{"formula": "C (carbon)", "sg": "Fd3̄m, cubic", "case": "Mg on a lattice site complexed with H at an interstitial site, charge 0, spin 1/2, about Cs symmetry, nucleus: Mg with 1 H at 1.56 Å and 10 C at 1.80 to 2.49 Å, part of the defect, 1.8 Å from the atom with the most spin", "xc": "DD-PBE0 on HSE06 geometries", "integrated spin magnetization in the atom's Voronoi volume [electrons]": 0.053}
{"formula": "reaction Co(iPr-dad)2(g) + 2 SiH3N(CH3)2(g) → CoSi2(s) + 2 CH3NCH2(g) + 2 CH3CCH(g) + 3 C2H4(g) + 4 HCN(g) + 8 H2(g)", "case": "iPr-dad: 1,4-diisopropyl-1,4-diazabutadiene", "xc": "ωB97M-V with measured sublimation enthalpies and rev-vdW-DF2's formation energy of the solid", "remark": "this method missed its lab check", "ΔH_298K for the reaction [eV]": 12.56}
{"formula": "TaAl3", "sg": "I4/mmm", "case": "D022 structure, in uniaxial strain normal to (100), lateral lattice held", "xc": "DFT-r2SCAN", "length of the most stretched Al–Al bond at 15% tensile strain [Å]": 2.921}
{"formula": "PbF₂ (β polymorph), (111) surface", "case": "reaction Pb* + F* + HCl(g) → PbCl* + HF(g) at a top Pb atom (originally bonded to 7 F), 1.35 nm² cell", "xc": "HSE06-D3(BJ)//r²SCAN+rVV10", "remark": "not checked against measurements; may include a rearrangement of the surface", "reaction energy for uptake of the ligand [eV]": -0.26}